Relaxed structures from a DFT study of these cases:
- tricarbonyl(2,3-dimethylbutadiene)ruthenium adsorbed on bare amorphous HfO2
- the reaction Ru(dmbd)(CO)3 → RuC9H10O3* (in which its C bonds to the surface's O; Ru(dmbd)(CO)3 = tricarbonyl(2,3-dimethylbutadiene)ruthenium) on bare amorphous HfO2
- the reaction Ru(dmbd)(CO)3 → Ru(dmbd)(CO)2* + CO (Ru(dmbd)(CO)3 = tricarbonyl(2,3-dimethylbutadiene)ruthenium) on bare amorphous HfO2

They can include metastable forms and reference structures, such as a clean host or a free molecule. Learned potentials proposed many of the starting structures, and made any amorphous part.

A slab (C9H16Hf28O62Ru), relaxed in r2SCAN+rVV10 with the first 49 atoms held:
116
Lattice="11.0452 0 0 -0.3012 10.8186 0 0 0 32.5" pbc="T T F"
H 3.936 6.808 6
O 4.146 7.474 6.655
H 0.503 1.544 7.021
H 2.618 3.776 7.006
O 1.034 0.885 7.479
O 1.971 3.436 7.627
H 6.892 8.544 7.691
O 1.544 9.102 7.87
O 9.528 8.735 8.066
Hf 3.057 7.979 8.209
H 4.377 10.627 8.22
O 2.018 6.307 8.3
O 4.565 9.685 8.312
O 6.901 8.256 8.61
Hf -0.088 9.996 8.558
O 10.165 4.413 8.75
Hf 2.333 1.742 8.914
O 4.261 1.958 8.916
Hf 1.026 4.792 8.981
H 6.879 6.044 8.958
O 9.872 0.572 9.287
O 6.962 5.309 9.578
O 7.57 2.533 9.751
Hf 8.725 8.243 9.782
O 1.72 0.124 9.932
Hf 5.617 9.168 10.042
O 1.548 3.061 10.13
Hf 8.717 4.309 10.109
O 3.958 7.954 10.117
Hf 5.618 2.347 10.356
O 9.403 6.454 10.39
O 10.53 9.066 10.431
O 5.564 0.263 10.567
Hf 8.797 1.012 10.78
O 7.66 9.826 10.836
O 0.983 5.385 10.872
O 5.046 4.194 10.951
O 6.887 7.56 10.973
O 9.74 2.813 11.216
Hf 6.206 5.764 11.69
O 1.466 8.172 11.661
Hf 0.732 10.249 11.7
Hf -0.152 6.857 11.828
Hf 0.517 3.438 11.92
O 7.726 4.499 11.956
O 4.279 2.08 12.061
O 6.846 1.814 12.203
Hf 3.387 7.977 12.179
O 5.192 9.052 12.168
O 9.902 0.165 12.297
O 4.151 6.12 12.321
O 0.948 1.483 12.354
O 2.821 10.194 12.474
Hf 5.104 0.267 12.606
O 10.318 5.046 12.608
Hf 7.391 8.727 12.738
Hf 3.975 3.948 12.756
O 9.416 8.068 12.853
O 2.031 4.054 13.182
O 6.772 6.898 13.411
Hf 7.45 3.11 13.647
O 5.75 4.453 13.635
O 6.667 10.436 13.573
O 0.46 9.906 13.734
O 0.512 6.834 13.915
Hf 10.709 1.026 14.007
O 10.941 3.108 14.23
O 3.074 8.155 14.254
O 8.706 1.646 14.414
O 4.464 0.238 14.484
Hf 10.391 5.131 14.59
O 3.825 2.879 14.701
O 8.388 4.725 14.681
Hf 10.277 8.581 14.8
O 7.93 8.67 14.947
Hf 2.292 10.145 14.907
O 1.501 1.187 15.038
Hf 1.884 3.19 15.132
Hf 7.619 6.574 15.185
O 6.321 2.631 15.286
O 3.515 5.387 15.251
Hf 7.622 10.76 15.27
Hf 2.046 6.813 15.357
O 9.667 10.449 15.442
O 9.609 6.785 15.649
Hf 5.157 4.356 15.672
O 0.963 4.993 15.787
O 1.027 8.577 15.859
Hf 4.847 1.16 16.187
O 6.285 5.834 16.35
O 6.522 0.201 16.595
O 3.068 10.773 16.651
O 2.417 2.893 17.139
O 4.589 3.081 17.336
O 2.729 6.975 17.457
C 3.352 3.429 17.81
H 10.892 3.837 18.269
C 2.93 6.106 18.251
H 0.413 2.218 18.698
H 10.866 5.89 18.862
C 0.093 3.177 19.103
Ru 3.063 4.672 19.382
H 10.224 3.011 19.681
C 0.116 6.09 19.892
C 1.155 3.752 19.995
C 4.888 4.662 19.967
H 0.489 7.113 19.953
H 2.319 1.948 20.092
O 5.971 4.737 20.339
C 1.145 5.124 20.401
C 2.234 2.948 20.503
H 10.263 6.028 20.515
C 2.202 5.557 21.256
H 2.286 6.622 21.434
H 2.541 3.029 21.539
H 2.539 4.935 22.074

A slab (C9H16Hf28O62Ru), relaxed in r2SCAN+rVV10 with the first 49 atoms held:
116
Lattice="11.0452 0 0 -0.3012 10.8186 0 0 0 32.5" pbc="T T F"
H 3.936 6.808 6
O 4.146 7.474 6.655
H 0.503 1.544 7.021
H 2.618 3.776 7.006
O 1.034 0.885 7.479
O 1.971 3.436 7.627
H 6.892 8.544 7.691
O 1.544 9.102 7.87
O 9.528 8.735 8.066
Hf 3.057 7.979 8.209
H 4.377 10.627 8.22
O 2.018 6.307 8.3
O 4.565 9.685 8.312
O 6.901 8.256 8.61
Hf -0.088 9.996 8.558
O 10.165 4.413 8.75
Hf 2.333 1.742 8.914
O 4.261 1.958 8.916
Hf 1.026 4.792 8.981
H 6.879 6.044 8.958
O 9.872 0.572 9.287
O 6.962 5.309 9.578
O 7.57 2.533 9.751
Hf 8.725 8.243 9.782
O 1.72 0.124 9.932
Hf 5.617 9.168 10.042
O 1.548 3.061 10.13
Hf 8.717 4.309 10.109
O 3.958 7.954 10.117
Hf 5.618 2.347 10.356
O 9.403 6.454 10.39
O 10.53 9.066 10.431
O 5.564 0.263 10.567
Hf 8.797 1.012 10.78
O 7.66 9.826 10.836
O 0.983 5.385 10.872
O 5.046 4.194 10.951
O 6.887 7.56 10.973
O 9.74 2.813 11.216
Hf 6.206 5.764 11.69
O 1.466 8.172 11.661
Hf 0.732 10.249 11.7
Hf -0.152 6.857 11.828
Hf 0.517 3.438 11.92
O 7.726 4.499 11.956
O 4.279 2.08 12.061
O 6.846 1.814 12.203
Hf 3.387 7.977 12.179
O 5.192 9.052 12.168
O 9.979 0.203 12.282
O 4.168 6.14 12.323
O 1.031 1.506 12.392
O 10.302 5.039 12.611
O 2.828 10.192 12.602
Hf 5.125 0.308 12.683
Hf 3.954 3.971 12.7
O 9.418 8.091 12.777
Hf 7.372 8.711 12.751
O 1.99 4.179 13.161
O 6.771 6.886 13.46
Hf 7.439 3.138 13.625
O 5.73 4.398 13.613
O 6.644 10.458 13.571
O 0.478 9.924 13.712
O 0.454 6.848 13.928
Hf 10.803 1.062 14.036
O -0.026 3.129 14.231
O 3.016 8.087 14.21
O 8.787 1.704 14.351
O 3.768 2.915 14.45
O 4.413 0.277 14.642
Hf 10.344 5.154 14.603
O 8.354 4.73 14.72
Hf 10.225 8.556 14.747
O 7.981 8.719 14.841
Hf 2.278 10.063 14.754
Hf 1.945 3.338 15.048
O 1.621 1.211 15.169
O 6.282 2.431 15.219
Hf 7.731 10.806 15.203
Hf 7.53 6.581 15.308
O 3.331 5.218 15.382
Hf 2.026 6.835 15.444
O 9.731 10.477 15.413
O 9.552 6.798 15.64
Hf 5.023 4.16 15.702
O 0.945 8.618 15.806
O 0.884 4.998 15.864
O 6.205 5.617 16.319
Hf 5.107 1.109 16.355
O 6.822 0.195 16.678
O 3.421 9.815 16.665
O 4.358 2.831 17.016
O 3.091 7.646 16.991
O 7.297 7.894 17.338
C 3.636 8.733 17.398
C 6.394 8.202 18.024
H 3.977 5.882 18.517
O 4.985 0.729 18.64
Ru 4.893 8.597 19.049
C 4.815 10.422 18.983
H 1.815 6.669 19.056
C 4.436 6.429 19.33
H 5.33 5.972 19.734
C 2.075 7.084 20.029
H 1.561 8.037 20.144
C 3.565 7.197 20.165
H 1.689 6.399 20.79
H 6.18 7.197 21.047
C 4.184 8.085 21.098
C 5.613 8.117 21.109
H 2.479 9.364 21.512
H 6.081 8.894 21.701
C 3.386 8.993 21.987
H 3.989 9.847 22.294
H 3.092 8.454 22.893

A slab (C9H16Hf28O62Ru), relaxed in r2SCAN+rVV10 with the first 49 atoms held:
116
Lattice="11.0452 0 0 -0.3012 10.8186 0 0 0 32.5" pbc="T T F"
H 3.936 6.808 6
O 4.146 7.474 6.655
H 0.503 1.544 7.021
H 2.618 3.776 7.006
O 1.034 0.885 7.479
O 1.971 3.436 7.627
H 6.892 8.544 7.691
O 1.544 9.102 7.87
O 9.528 8.735 8.066
Hf 3.057 7.979 8.209
H 4.377 10.627 8.22
O 2.018 6.307 8.3
O 4.565 9.685 8.312
O 6.901 8.256 8.61
Hf -0.088 9.996 8.558
O 10.165 4.413 8.75
Hf 2.333 1.742 8.914
O 4.261 1.958 8.916
Hf 1.026 4.792 8.981
H 6.879 6.044 8.958
O 9.872 0.572 9.287
O 6.962 5.309 9.578
O 7.57 2.533 9.751
Hf 8.725 8.243 9.782
O 1.72 0.124 9.932
Hf 5.617 9.168 10.042
O 1.548 3.061 10.13
Hf 8.717 4.309 10.109
O 3.958 7.954 10.117
Hf 5.618 2.347 10.356
O 9.403 6.454 10.39
O 10.53 9.066 10.431
O 5.564 0.263 10.567
Hf 8.797 1.012 10.78
O 7.66 9.826 10.836
O 0.983 5.385 10.872
O 5.046 4.194 10.951
O 6.887 7.56 10.973
O 9.74 2.813 11.216
Hf 6.206 5.764 11.69
O 1.466 8.172 11.661
Hf 0.732 10.249 11.7
Hf -0.152 6.857 11.828
Hf 0.517 3.438 11.92
O 7.726 4.499 11.956
O 4.279 2.08 12.061
O 6.846 1.814 12.203
Hf 3.387 7.977 12.179
O 5.192 9.052 12.168
O 9.953 0.188 12.291
O 4.157 6.131 12.332
O 0.999 1.502 12.382
O 2.825 10.181 12.497
Hf 5.101 0.282 12.631
O 10.294 5.053 12.604
Hf 3.982 3.957 12.726
O 9.431 8.088 12.83
Hf 7.38 8.724 12.75
O 2.009 4.159 13.162
O 6.768 6.89 13.435
Hf 7.422 3.104 13.636
O 5.73 4.418 13.629
O 6.658 10.452 13.568
O 0.478 9.93 13.767
O 0.488 6.819 13.92
Hf 10.757 1.047 14.031
O -0.072 3.138 14.187
O 3.056 8.116 14.274
O 8.759 1.677 14.399
O 4.44 0.256 14.515
O 3.771 2.896 14.535
Hf 10.315 5.132 14.589
O 8.335 4.723 14.722
Hf 10.231 8.581 14.785
O 7.938 8.696 14.888
Hf 2.308 10.164 14.915
Hf 1.909 3.336 15.031
O 1.541 1.276 15.133
O 6.284 2.453 15.187
Hf 7.524 6.56 15.251
Hf 1.98 6.805 15.341
Hf 7.642 10.797 15.251
O 3.336 5.223 15.411
O 9.672 10.461 15.448
O 9.544 6.793 15.629
Hf 5.048 4.141 15.751
O 0.856 4.975 15.845
O 0.981 8.519 15.892
Hf 4.92 1.06 16.305
O 6.181 5.698 16.338
O 6.637 0.123 16.689
O 3.1 10.615 16.69
O 4.482 2.841 17.132
O 2.883 7.096 17.447
O 7.242 8.057 17.543
C 3.696 7.383 18.226
C 6.344 8.079 18.266
H 2.467 10.284 18.795
H 4.473 0.676 18.995
H 6.238 0.482 19.175
Ru 4.933 7.912 19.531
C 5.281 0.455 19.695
H 1.485 9.162 19.746
C 2.272 9.915 19.804
C 5.547 6.219 20.203
H 5.282 1.259 20.438
C 4.772 9.962 20.384
H 1.889 10.743 20.409
C 3.488 9.343 20.469
O 5.865 5.21 20.633
H 6.856 9.647 20.812
C 5.864 9.252 21.004
H 2.507 7.534 21.086
C 3.436 8.087 21.155
H 5.743 8.834 21.996
H 3.97 7.949 22.087

A slab (C9H16Hf28O62Ru), relaxed in r2SCAN+rVV10 with the first 49 atoms held:
116
Lattice="11.0452 0 0 -0.3012 10.8186 0 0 0 32.5" pbc="T T F"
H 3.936 6.808 6
O 4.146 7.474 6.655
H 0.503 1.544 7.021
H 2.618 3.776 7.006
O 1.034 0.885 7.479
O 1.971 3.436 7.627
H 6.892 8.544 7.691
O 1.544 9.102 7.87
O 9.528 8.735 8.066
Hf 3.057 7.979 8.209
H 4.377 10.627 8.22
O 2.018 6.307 8.3
O 4.565 9.685 8.312
O 6.901 8.256 8.61
Hf -0.088 9.996 8.558
O 10.165 4.413 8.75
Hf 2.333 1.742 8.914
O 4.261 1.958 8.916
Hf 1.026 4.792 8.981
H 6.879 6.044 8.958
O 9.872 0.572 9.287
O 6.962 5.309 9.578
O 7.57 2.533 9.751
Hf 8.725 8.243 9.782
O 1.72 0.124 9.932
Hf 5.617 9.168 10.042
O 1.548 3.061 10.13
Hf 8.717 4.309 10.109
O 3.958 7.954 10.117
Hf 5.618 2.347 10.356
O 9.403 6.454 10.39
O 10.53 9.066 10.431
O 5.564 0.263 10.567
Hf 8.797 1.012 10.78
O 7.66 9.826 10.836
O 0.983 5.385 10.872
O 5.046 4.194 10.951
O 6.887 7.56 10.973
O 9.74 2.813 11.216
Hf 6.206 5.764 11.69
O 1.466 8.172 11.661
Hf 0.732 10.249 11.7
Hf -0.152 6.857 11.828
Hf 0.517 3.438 11.92
O 7.726 4.499 11.956
O 4.279 2.08 12.061
O 6.846 1.814 12.203
Hf 3.387 7.977 12.179
O 5.192 9.052 12.168
O 9.957 0.189 12.289
O 4.156 6.13 12.336
O 1.003 1.503 12.384
O 2.828 10.182 12.501
Hf 5.099 0.282 12.635
O 10.29 5.05 12.599
Hf 3.978 3.956 12.721
O 9.43 8.09 12.826
Hf 7.377 8.723 12.752
O 2.006 4.17 13.165
O 6.767 6.887 13.437
Hf 7.42 3.099 13.638
O 5.726 4.412 13.631
O 6.654 10.454 13.569
O 0.48 9.932 13.769
O 0.492 6.815 13.909
Hf 10.759 1.047 14.032
O -0.07 3.137 14.186
O 3.055 8.118 14.272
O 8.762 1.678 14.397
O 4.437 0.276 14.523
O 3.764 2.906 14.534
Hf 10.312 5.13 14.582
O 8.334 4.716 14.726
Hf 10.227 8.584 14.78
O 7.932 8.698 14.883
Hf 2.313 10.171 14.917
Hf 1.904 3.344 15.035
O 1.543 1.279 15.139
O 6.286 2.432 15.188
Hf 7.526 6.554 15.254
Hf 1.975 6.811 15.334
Hf 7.636 10.802 15.252
O 9.666 10.461 15.445
O 3.323 5.216 15.458
O 9.545 6.79 15.611
Hf 5.045 4.126 15.746
O 0.844 4.981 15.849
O 0.965 8.506 15.889
Hf 4.919 1.035 16.336
O 6.179 5.68 16.336
O 6.633 0.089 16.7
O 3.112 10.582 16.694
O 4.508 2.835 17.148
O 3.021 7.32 17.343
O 7.499 7.885 17.489
C 3.85 7.646 18.085
C 6.584 7.969 18.189
H 4.402 4.484 19.172
H 6.5 4.76 19.167
Ru 5.14 7.974 19.404
O 5.078 0.205 19.583
C 4.914 9.891 19.552
H 2.859 5.196 19.664
H 7.865 5.664 19.837
C 3.869 4.954 19.998
C 6.886 5.242 20.065
C 4.547 6.169 20.554
C 5.968 6.303 20.594
H 3.775 4.204 20.79
H 7.029 4.47 20.827
H 2.719 7.263 20.848
C 3.789 7.299 21.019
H 7.541 7.71 21.012
C 6.474 7.547 21.112
H 4.077 7.816 21.926
H 6.039 7.985 22.001

A slab (C9H16Hf28O62Ru), relaxed in r2SCAN+rVV10 with the first 49 atoms held:
116
Lattice="11.0452 0 0 -0.3012 10.8186 0 0 0 32.5" pbc="T T F"
H 3.936 6.808 6
O 4.146 7.474 6.655
H 0.503 1.544 7.021
H 2.618 3.776 7.006
O 1.034 0.885 7.479
O 1.971 3.436 7.627
H 6.892 8.544 7.691
O 1.544 9.102 7.87
O 9.528 8.735 8.066
Hf 3.057 7.979 8.209
H 4.377 10.627 8.22
O 2.018 6.307 8.3
O 4.565 9.685 8.312
O 6.901 8.256 8.61
Hf -0.088 9.996 8.558
O 10.165 4.413 8.75
Hf 2.333 1.742 8.914
O 4.261 1.958 8.916
Hf 1.026 4.792 8.981
H 6.879 6.044 8.958
O 9.872 0.572 9.287
O 6.962 5.309 9.578
O 7.57 2.533 9.751
Hf 8.725 8.243 9.782
O 1.72 0.124 9.932
Hf 5.617 9.168 10.042
O 1.548 3.061 10.13
Hf 8.717 4.309 10.109
O 3.958 7.954 10.117
Hf 5.618 2.347 10.356
O 9.403 6.454 10.39
O 10.53 9.066 10.431
O 5.564 0.263 10.567
Hf 8.797 1.012 10.78
O 7.66 9.826 10.836
O 0.983 5.385 10.872
O 5.046 4.194 10.951
O 6.887 7.56 10.973
O 9.74 2.813 11.216
Hf 6.206 5.764 11.69
O 1.466 8.172 11.661
Hf 0.732 10.249 11.7
Hf -0.152 6.857 11.828
Hf 0.517 3.438 11.92
O 7.726 4.499 11.956
O 4.279 2.08 12.061
O 6.846 1.814 12.203
Hf 3.387 7.977 12.179
O 5.192 9.052 12.168
O 9.949 0.181 12.287
O 4.152 6.127 12.336
O 0.989 1.498 12.374
O 2.825 10.187 12.507
Hf 5.12 0.285 12.63
O 10.291 5.052 12.584
Hf 3.983 3.95 12.742
Hf 7.382 8.724 12.748
O 9.413 8.082 12.845
O 2.016 4.136 13.177
O 6.751 6.894 13.414
Hf 7.435 3.092 13.633
O 5.735 4.421 13.642
O 6.673 10.448 13.567
O 0.477 9.921 13.766
O 0.489 6.843 13.917
Hf 10.75 1.042 14.026
O -0.081 3.138 14.197
O 3.043 8.121 14.277
O 8.76 1.665 14.4
O 4.455 0.274 14.503
O 3.769 2.905 14.598
Hf 10.313 5.145 14.56
O 8.334 4.707 14.71
Hf 10.242 8.572 14.802
O 7.904 8.672 14.942
Hf 2.326 10.187 14.876
O 1.536 1.27 15.105
Hf 1.892 3.32 15.078
O 6.293 2.434 15.154
Hf 7.527 6.539 15.206
Hf 7.635 10.787 15.264
Hf 1.99 6.807 15.388
O 9.665 10.45 15.442
O 3.36 5.24 15.476
O 9.532 6.782 15.624
Hf 5.084 4.155 15.761
O 0.843 5.032 15.778
O 0.966 8.509 15.92
Hf 4.936 1.079 16.305
O 6.2 5.75 16.359
O 6.625 0.114 16.696
O 3.095 10.646 16.661
H 2.986 8.277 17.11
O 4.667 2.866 17.184
H 4.279 6.979 17.261
O 1.904 3.36 17.551
C 3.411 7.462 17.703
C 2.036 4.397 18.056
H 4.928 5.598 18.482
O 10.586 7.381 18.587
C 0.563 6.886 18.702
H 2.364 9.665 18.794
Ru 2.268 6.027 18.988
C 3.49 7.871 19.094
C 4.404 5.646 19.428
C 3.045 9.233 19.526
H 3.915 9.897 19.564
C 4.051 6.916 19.988
H 4.663 4.854 20.12
H 2.582 9.231 20.512
C 1.66 5.329 20.652
C 4.191 7.182 21.456
H 5.133 7.71 21.63
O 1.32 4.923 21.666
H 3.388 7.798 21.856
H 4.232 6.248 22.017

A slab (C9H16Hf28O62Ru), relaxed in r2SCAN+rVV10 with the first 49 atoms held:
116
Lattice="11.0452 0 0 -0.3012 10.8186 0 0 0 32.5" pbc="T T F"
H 3.936 6.808 6
O 4.146 7.474 6.655
H 0.503 1.544 7.021
H 2.618 3.776 7.006
O 1.034 0.885 7.479
O 1.971 3.436 7.627
H 6.892 8.544 7.691
O 1.544 9.102 7.87
O 9.528 8.735 8.066
Hf 3.057 7.979 8.209
H 4.377 10.627 8.22
O 2.018 6.307 8.3
O 4.565 9.685 8.312
O 6.901 8.256 8.61
Hf -0.088 9.996 8.558
O 10.165 4.413 8.75
Hf 2.333 1.742 8.914
O 4.261 1.958 8.916
Hf 1.026 4.792 8.981
H 6.879 6.044 8.958
O 9.872 0.572 9.287
O 6.962 5.309 9.578
O 7.57 2.533 9.751
Hf 8.725 8.243 9.782
O 1.72 0.124 9.932
Hf 5.617 9.168 10.042
O 1.548 3.061 10.13
Hf 8.717 4.309 10.109
O 3.958 7.954 10.117
Hf 5.618 2.347 10.356
O 9.403 6.454 10.39
O 10.53 9.066 10.431
O 5.564 0.263 10.567
Hf 8.797 1.012 10.78
O 7.66 9.826 10.836
O 0.983 5.385 10.872
O 5.046 4.194 10.951
O 6.887 7.56 10.973
O 9.74 2.813 11.216
Hf 6.206 5.764 11.69
O 1.466 8.172 11.661
Hf 0.732 10.249 11.7
Hf -0.152 6.857 11.828
Hf 0.517 3.438 11.92
O 7.726 4.499 11.956
O 4.279 2.08 12.061
O 6.846 1.814 12.203
Hf 3.387 7.977 12.179
O 5.192 9.052 12.168
O 9.958 0.188 12.284
O 4.153 6.134 12.331
O 1 1.501 12.378
O 2.828 10.192 12.53
Hf 5.124 0.292 12.64
O 10.299 5.057 12.604
Hf 3.979 3.962 12.721
Hf 7.383 8.718 12.749
O 9.421 8.081 12.841
O 2.007 4.168 13.162
O 6.752 6.891 13.415
Hf 7.419 3.094 13.649
O 5.734 4.424 13.632
O 6.676 10.445 13.562
O 0.473 9.925 13.759
O 0.497 6.82 13.935
Hf 10.756 1.046 14.03
O -0.067 3.139 14.188
O 3.049 8.117 14.271
O 8.76 1.668 14.399
O 4.468 0.306 14.529
O 3.774 2.928 14.518
Hf 10.336 5.136 14.592
O 8.352 4.7 14.703
Hf 10.237 8.567 14.801
Hf 2.325 10.188 14.842
O 7.911 8.665 14.936
Hf 1.917 3.342 15.033
O 1.55 1.283 15.112
O 6.288 2.453 15.208
Hf 7.524 6.518 15.207
Hf 7.645 10.78 15.257
Hf 2.005 6.824 15.387
O 9.673 10.45 15.44
O 3.34 5.23 15.458
O 9.533 6.776 15.635
Hf 5.055 4.124 15.754
O 0.863 4.979 15.859
O 0.954 8.516 15.896
O 6.191 5.714 16.34
Hf 4.913 1.01 16.382
O 3.075 10.557 16.643
O 6.649 0.091 16.686
O 4.45 2.825 17.116
H 4.205 6.951 17.245
H 3.029 8.395 17.176
C 3.324 7.452 17.635
H 1.603 9.338 18.115
H 1.905 4.71 18.193
H 3.635 4.916 18.44
C 2.486 6.731 18.575
C 2.655 5.253 18.775
O 4.927 0.273 19.016
C 1.526 8.912 19.106
C 1.529 7.495 19.313
C 4.275 10.029 19.282
Ru 3.566 8.305 19.696
H 2.539 4.965 19.818
H 10.766 6.497 19.805
H 0.93 9.493 19.802
C 5.179 7.304 20
O 6.14 6.7 20.143
C 0.615 6.863 20.319
H 1.064 6.021 20.842
H 0.29 7.598 21.054
C 3.288 8.584 21.549
O 3.081 8.742 22.665

A slab (C8H16Hf28O61Ru), relaxed in r2SCAN+rVV10 with the first 49 atoms held:
114
Lattice="11.0452 0 0 -0.3012 10.8186 0 0 0 32.5" pbc="T T F"
H 3.936 6.808 6
O 4.146 7.474 6.655
H 0.503 1.544 7.021
H 2.618 3.776 7.006
O 1.034 0.885 7.479
O 1.971 3.436 7.627
H 6.892 8.544 7.691
O 1.544 9.102 7.87
O 9.528 8.735 8.066
Hf 3.057 7.979 8.209
H 4.377 10.627 8.22
O 2.018 6.307 8.3
O 4.565 9.685 8.312
O 6.901 8.256 8.61
Hf -0.088 9.996 8.558
O 10.165 4.413 8.75
Hf 2.333 1.742 8.914
O 4.261 1.958 8.916
Hf 1.026 4.792 8.981
H 6.879 6.044 8.958
O 9.872 0.572 9.287
O 6.962 5.309 9.578
O 7.57 2.533 9.751
Hf 8.725 8.243 9.782
O 1.72 0.124 9.932
Hf 5.617 9.168 10.042
O 1.548 3.061 10.13
Hf 8.717 4.309 10.109
O 3.958 7.954 10.117
Hf 5.618 2.347 10.356
O 9.403 6.454 10.39
O 10.53 9.066 10.431
O 5.564 0.263 10.567
Hf 8.797 1.012 10.78
O 7.66 9.826 10.836
O 0.983 5.385 10.872
O 5.046 4.194 10.951
O 6.887 7.56 10.973
O 9.74 2.813 11.216
Hf 6.206 5.764 11.69
O 1.466 8.172 11.661
Hf 0.732 10.249 11.7
Hf -0.152 6.857 11.828
Hf 0.517 3.438 11.92
O 7.726 4.499 11.956
O 4.279 2.08 12.061
O 6.846 1.814 12.203
Hf 3.387 7.977 12.179
O 5.192 9.052 12.168
O 9.944 0.189 12.293
O 4.158 6.13 12.331
O 0.994 1.501 12.385
O 2.824 10.179 12.477
Hf 5.098 0.281 12.632
O 10.295 5.052 12.598
Hf 3.968 3.962 12.711
O 9.426 8.083 12.835
Hf 7.376 8.728 12.757
O 1.997 4.169 13.17
O 6.763 6.891 13.448
Hf 7.412 3.099 13.645
O 5.716 4.41 13.628
O 6.651 10.447 13.595
O 0.47 9.923 13.764
O 0.5 6.816 13.924
Hf 10.739 1.044 14.033
O -0.08 3.135 14.19
O 3.044 8.116 14.262
O 8.74 1.668 14.423
O 4.41 0.244 14.51
O 3.745 2.887 14.503
Hf 10.329 5.131 14.58
O 8.351 4.714 14.704
Hf 10.232 8.584 14.789
O 7.94 8.688 14.899
Hf 2.286 10.145 14.918
Hf 1.891 3.322 15.037
O 1.525 1.273 15.133
O 6.257 2.438 15.187
Hf 7.551 6.563 15.254
Hf 7.63 10.785 15.29
O 3.35 5.23 15.442
Hf 1.997 6.816 15.363
O 9.672 10.461 15.436
O 9.543 6.785 15.62
Hf 5.006 4.062 15.732
O 0.862 4.975 15.852
O 0.971 8.505 15.901
Hf 4.856 1.008 16.313
O 6.309 5.487 16.352
O 6.582 0.14 16.687
O 3.061 10.575 16.688
O 4.367 2.803 17.108
O 3.338 7.47 17.216
C 4.447 7.289 17.554
C 7.27 8.303 17.756
O 8.045 9.158 17.839
H 7.444 3.483 18.04
Ru 6.173 6.807 18.04
H 8.756 5.442 18.308
H 5.901 3.229 18.866
C 8.005 5.916 18.933
C 6.898 3.651 18.971
C 6.9 5.103 19.33
H 4.26 4.235 19.612
H 8.398 6.681 19.591
H 7.427 3.098 19.754
C 5.783 5.748 19.935
C 5.931 7.176 20.129
C 4.528 5.021 20.318
H 3.696 5.722 20.386
H 5.047 7.712 20.457
H 6.849 7.561 20.561
H 4.649 4.561 21.304

A slab (C9H16Hf28O62Ru), relaxed in r2SCAN+rVV10 with the first 49 atoms held:
116
Lattice="11.0452 0 0 -0.3012 10.8186 0 0 0 32.5" pbc="T T F"
H 3.936 6.808 6
O 4.146 7.474 6.655
H 0.503 1.544 7.021
H 2.618 3.776 7.005
O 1.034 0.885 7.479
O 1.971 3.436 7.627
H 6.892 8.544 7.691
O 1.544 9.102 7.87
O 9.528 8.735 8.066
Hf 3.057 7.979 8.209
H 4.377 10.627 8.22
O 2.018 6.307 8.3
O 4.565 9.685 8.312
O 6.901 8.256 8.61
Hf -0.088 9.996 8.558
O 10.165 4.413 8.75
Hf 2.333 1.742 8.914
O 4.261 1.958 8.916
Hf 1.026 4.792 8.981
H 6.879 6.044 8.958
O 9.872 0.572 9.287
O 6.962 5.309 9.578
O 7.57 2.533 9.751
Hf 8.725 8.243 9.782
O 1.72 0.124 9.932
Hf 5.617 9.168 10.042
O 1.548 3.061 10.13
Hf 8.717 4.309 10.109
O 3.958 7.954 10.117
Hf 5.618 2.347 10.356
O 9.403 6.454 10.39
O 10.53 9.066 10.431
O 5.564 0.263 10.567
Hf 8.797 1.012 10.78
O 7.66 9.826 10.836
O 0.983 5.385 10.872
O 5.046 4.194 10.951
O 6.887 7.56 10.973
O 9.74 2.813 11.216
Hf 6.206 5.764 11.69
O 1.466 8.172 11.661
Hf 0.732 10.249 11.7
Hf -0.152 6.857 11.828
Hf 0.517 3.438 11.92
O 7.726 4.499 11.956
O 4.279 2.08 12.061
O 6.846 1.814 12.203
Hf 3.387 7.977 12.179
O 5.192 9.052 12.168
O 9.979 0.203 12.283
O 4.168 6.14 12.324
O 1.031 1.506 12.392
O 10.302 5.039 12.611
O 2.827 10.192 12.602
Hf 5.126 0.308 12.683
Hf 3.954 3.971 12.7
O 9.418 8.091 12.777
Hf 7.372 8.711 12.751
O 1.99 4.179 13.162
O 6.771 6.886 13.46
Hf 7.439 3.138 13.625
O 5.729 4.398 13.613
O 6.644 10.458 13.571
O 0.478 9.924 13.712
O 0.454 6.848 13.928
Hf 10.803 1.062 14.036
O -0.026 3.129 14.232
O 3.016 8.087 14.21
O 8.787 1.704 14.351
O 3.767 2.915 14.451
O 4.413 0.277 14.642
Hf 10.344 5.153 14.603
O 8.354 4.73 14.721
Hf 10.225 8.556 14.747
O 7.981 8.719 14.841
Hf 2.278 10.064 14.753
Hf 1.945 3.339 15.048
O 1.621 1.211 15.169
O 6.282 2.429 15.219
Hf 7.732 10.806 15.203
Hf 7.53 6.58 15.308
O 3.33 5.218 15.385
Hf 2.025 6.835 15.443
O 9.732 10.478 15.414
O 9.552 6.798 15.641
Hf 5.023 4.159 15.703
O 0.945 8.618 15.806
O 0.884 4.998 15.864
O 6.205 5.615 16.319
Hf 5.107 1.107 16.356
O 6.824 0.194 16.679
O 3.423 9.817 16.667
O 4.359 2.829 17.017
O 3.089 7.649 16.991
O 7.3 7.891 17.336
C 3.636 8.734 17.398
C 6.393 8.2 18.018
H 3.963 5.886 18.5
O 4.989 0.725 18.643
H 1.811 6.729 19.047
Ru 4.895 8.592 19.045
C 4.82 10.419 18.986
C 4.433 6.424 19.313
H 5.331 5.959 19.702
C 2.084 7.079 20.042
C 3.575 7.186 20.165
H 1.569 8.02 20.229
H 1.71 6.343 20.761
H 6.2 7.171 21.011
C 4.209 8.064 21.099
C 5.636 8.091 21.095
H 2.518 9.354 21.545
H 6.116 8.86 21.688
C 3.428 8.972 22.005
H 4.041 9.818 22.311
H 3.142 8.428 22.911
